Ga$_3$Ni$_2$La (space group Cmcm) | DFT-r2SCAN | bulk modulus 110 GPa
GaMnBiO$_5$ (space group Pbam) | r2SCAN+U | hole mass (along c) 1.6 m_e | hole mass (along a) 3.5 m_e | hole mass (along b) 6.2 m_e
Pt$_2$IrMg (space group Cmmm) | DFT-r2SCAN | nearest neighbours (Ir–Pt) 2.75 Å | nearest neighbours (Mg–Pt) 2.75 Å
CaMnSe$_2$O$_8$ (space group I$\bar{4}$m2) | r2SCAN+U | mean electron mass 0.50 m_e